Simulation summary

- ordered Sn0.8Ge0.2Se0.2Te0.8 (R3m, #160), (11-20) slab, t_film = 6.5 Å: AM05 electron affinity χ 4.04 eV
- RbScO2 (R-3m, #166), (11-20) slab, t_film = 4.8 Å: DFT-LDA electron affinity χ 1.64 eV